DFT results

LDA predicts that ordered InCl0.5I0.5 in Amm2 has a hole effective mass (harmonic mean over directions) of 0.319 m_e.
PET-OMAD-S (machine-learned potential) predicts that NbZrN2 in P4/mmm (remark: without LO-TO splitting) has a highest optical phonon frequency at Γ of 509 cm⁻¹.
PET-OMat-S (machine-learned potential) predicts that InGaNAs in Pmm2 has a G_Hill of 29.24 GPa and a Young's modulus (Voigt–Reuss–Hill average) of 78.16 GPa.
PET-OMat-S (machine-learned potential) predicts that CoCrGe2 in P21 has a bulk modulus K of 140 GPa.